Computed values

When the band of the Hf-Cl stretch of Cl bonded to Hf (one mode per cell) at the reacting site after the step Zn-O-H* + HfCl4 → Zn-O-HfCl3* + HCl (earlier: ZnMe2 binds at O-H and loses Me as CH4, then H2O replaces the grafted group's Me with OH, releasing CH4) on OH-terminated α-cristobalite SiO$_{2}$(101) with 4.9 single Si-OH groups per nm² (A$_{cell}$ = 1.6 nm²) is calculated with r²SCAN+rVV10 (remark: not checked against measurements; the product may have lower forms; less sure, as it couples to atoms that were held), the IR intensity per cell with the field normal to the surface is 1.6 km/mol.